First-principles data

formula, system, theory, remark, initial-state O 1s binding-energy shift (relative to its element's mean in the defect-free film) [eV], initial-state O 1s binding-energy shift (relative to the same atom without the defect) [eV]
amorphous InGaZnO4 cooled from the melt at 270 K/ps, "O atom (bonded to 2 In and 1 Ga; 3.19 Å from the defect) at an O vacancy (charge +2; the missing O was bonded to 2 In, 1 Ga and 1 Zn; nearest metals In at 2.3 Å, Zn at 2.5 Å, In at 3.0 Å, Ga at 3.3 Å and Ga at 3.4 Å)", r²SCAN, "not checked against measurements; a learned potential made the glass; includes a lasting rearrangement of the glass; without the cell's charged background, about 0.2 eV higher per unit of positive charge; with the core hole its sign may differ", 0.42, -0.04